DFT results

Compound	Symmetry	System	Theory	Remark	Result
rhombohedral MgY4AuZn2	R-3m	neutral antisite Y on the Mg sublattice (Y_Mg), supercell size: 32 atoms	vdW-DF2	-	electronic DOS in a window of about ±0.4 eV centered on the Fermi energy 0.973 states/eV per atom
(11-20)-oriented trigonal BiGaTeO6 surface	P312	5.2 Å thick film	DFT-r2SCAN	-	VBM depth below vacuum 7.5 eV
cubic InFeF3	Pm-3m	Hg at the In position (Hg_In), 1 out of 8	DFT (LDA)	-	electronic DOS in a window of about ±0.4 eV centered on the Fermi energy 0.670 states/eV per atom; spin polarisation near the Fermi level -99.95 %; net magnetic moment of the simulation cell (spin only) 33 Bohr magnetons; max. atomic spin moment m_s 3.739 Bohr magnetons
wurtzite ZnS	-	neutral Cu in an interstitial position (Cu_i), supercell size: 36 atoms	DFT-r2SCAN	doubtful: the moment doesn't fit the electron count, so bands are partly filled on this k-mesh	net magnetic moment of the simulation cell (spin only) 0.750 Bohr magnetons; max. atomic spin moment m_s 0.141 Bohr magnetons
(100)-oriented tetragonal Y2PdGe2 surface	P4/mbm	13.5 Å thick film	BLYP	-	electron work function 3.0 eV
(010)-oriented monoclinic ordered PbS0.2Te0.8 surface	C2/m	4.5 Å thick film	r2SCAN+rVV10	-	conduction band minimum below the vacuum level 3.4 eV
(010)-oriented orthorhombic ordered Cd0.5Zn0.5O surface	Pna2_1	10.3 Å thick film	DFT-PBEsol	-	VBM depth below vacuum 5.9 eV
tetragonal Ti4MnAu3	P4/mmm	Zr at the Ti position (Zr_Ti) (13-fold site), 6.25% Zr substitution	r2SCAN+rVV10	-	electronic DOS in a window of about ±0.4 eV centered on the Fermi energy 0.717 states/eV per atom; spin polarisation near the Fermi level 11.71 %; max. atomic spin moment m_s 0.922 Bohr magnetons
HfTi2Al4	I4/mmm	(101) surface, 16.6 Å film	DFT (LDA)	-	electronic DOS in a window of about ±0.2 eV centered on the Fermi energy 0.895 states/eV per atom
scheelite-type BaWO4	I41/a	(001) surface, 12.5 Å film	rSCAN	doubtful: it includes the strain energy of another functional's geometry	surface formation energy 0.4 J/m2
MnAgAl2	P4/mmm	-	PBEsol+DMFT	-	maximum dynamically screened moment of a d shell in the paramagnetic state 2.466 Bohr magnetons; highest instantaneous on-site magnetic moment of the d electrons 2.899 Bohr magnetons
(111)-oriented cubic Rb2RuI6 surface	Fm-3m	19.1 Å thick film	HISS	-	calculated band gap E_g 1.6 eV